Calculated properties

- cubic NbC, under an applied pressure of 10 GPa: PBEsol electron-phonon resistivity at 300 K 15.3 μΩ·cm [lab value: NbC (Fm-3m) at ambient pressure: resistivity 19 μΩ cm]
- Rb4BrCl3 (Pm-3m): PET-OMAD-S (machine-learned potential) V/N 36.4 Å3/atom
- delafossite CuYO<sub>2</sub> (R-3m): PET-OMAD-S (machine-learned potential) (remark: without LO-TO splitting) ω<sub>max</sub>(Γ) 669 cm⁻¹
- Sn<sub>2</sub>CuAg (P-3m1): PET-OMat-S (machine-learned potential) formation energy 0.00 eV/atom
- ZnCdS<sub>2</sub> (P-4m2): PET-OMAD-S (machine-learned potential) formation energy -0.72 eV/atom
- B2 TiRu (Pm-3m): PBEsol density of states N(E) averaged over approximately E<sub>F</sub> ± 0.2 eV 0.253 states/eV per atom, mean carrier speed at the Fermi energy 7.468 10⁵ m/s, ħω_p (directional average) 4.969 eV, direction-averaged ρλ 14.53 10⁻¹⁶ Ω m²
- Pt2TeS (Fmmm): PBEsol K<sub>0</sub> 101 GPa
- CuCdSi (P6<sub>3</sub>/mmc): PBEsol formation energy 0.21 eV/atom